First-principles data

the reaction C2H4* → CH2CH* + H* on Mo(110) precovered with 8.0 O per nm², 1.12 nm² cell | harmonic transition-state theory on RPBE//rev-vdW-DF2 (remark: the layer rearranges into a higher form than its reference, and a lower one may exist; any barrier to entering the layer is left out) | log10 of the reaction probability per collision from the gas (300 °C, if the layer doesn't block it): -7.0
surface dissociation step O2(ad) → 2 O(ad) on ruthenium(0001) with a pre-existing oxygen coverage of 11.8 atoms per nm², 1.02 nm² surface supercell | harmonic transition-state theory on optB88-vdW//rev-vdW-DF2 (remark: the same calculation in rev-vdW-DF2 missed its lab check on clean surfaces' barriers; any barrier to entering the layer is left out) | log10 of the reaction probability per collision from the gas (300 °C, if the layer doesn't block it): 0.0
reaction Rh(cod)(Cp)* → Rh(cod)* + (Cp)* on Rh(111) precovered with 5.1 O per nm², 1.57 nm² cell, cod: 1,5-cyclooctadiene | harmonic transition-state theory on optB88-vdW//rev-vdW-DF2 (remark: the same calculation in rev-vdW-DF2 missed its lab check on clean surfaces' barriers; any barrier to entering the layer is left out; the saddle is mainly another motion than the bond's breaking; may be too fast, as any rise to the separated fragments isn't counted) | log10 of the reaction probability per collision from the gas (300 °C, if the layer doesn't block it): 0.0
the reaction Ir(MeCp)(chd)* → Ir(chd)* + (MeCp)* on Ir(111) precovered with 1.2 (MeCp) per nm², 1.61 nm² cell, chd: 1,3-cyclohexadiene | harmonic transition-state theory on r2SCAN+rVV10//rev-vdW-DF2 (remark: the same calculation in rev-vdW-DF2 missed its lab check on clean surfaces' barriers; the path may rise further; any barrier to entering the layer is left out; only an estimate, as no saddle converged; may be too fast, as any rise to the separated fragments isn't counted) | log10 of the reaction probability per collision from the gas (300 °C, if the layer doesn't block it): -3.3